According to r²SCAN, SrCu2ZnAl (Imm2) has a nearest-neighbour Cu–Al distance of 2.46 Å, a nearest-neighbour Cu–Zn distance of 2.51 Å and a nearest-neighbour Sr–Cu distance of 3.23 Å.
According to r²SCAN, MnSn3S6 (P21/m) has a nearest-neighbour Mn–S distance of 2.46 Å and a nearest-neighbour Sn–S distance of 2.50 Å.
According to r²SCAN, CePt2B (P6222) has a nearest-neighbour Pt–B distance of 2.12 Å and a nearest-neighbour Ce–B distance of 3.05 Å.
At the r²SCAN level, CrP (P-6m2) shows a nearest-neighbour Cr–P distance of 2.31 Å.
At the r²SCAN+U+rVV10 level, RbKFe2Cl8 (C2/m) shows a nearest-neighbour Fe–Cl distance of 2.20 Å, a nearest-neighbour K–Cl distance of 3.16 Å and a nearest-neighbour Rb–Cl distance of 3.29 Å.
According to r²SCAN, Sc2ZnSi2 (C2/m) has a nearest-neighbour spacing d(Si–Si) of 2.40 Å, a nearest-neighbour Zn–Si distance of 2.43 Å and a nearest-neighbour Sc–Si distance of 2.75 Å.
According to r²SCAN, Rb3Mg2PaO6 (C2/m) has a nearest-neighbour Mg–O distance of 2.20 Å, a nearest-neighbour Pa–O distance of 2.20 Å and a nearest-neighbour Rb–O distance of 2.83 Å.
According to r²SCAN+U, TlCuOsO5 (C2/c) has a nearest-neighbour Os–O distance of 1.83 Å, a nearest-neighbour Cu–O distance of 1.90 Å and a nearest-neighbour Tl–O distance of 2.52 Å.